1. In diffusion in fcc Cu (bulk): GGA-PBEsol (remark: the same calculation in r2SCAN missed its lab check) Em(In_Cu–V_Cu) 0.84 eV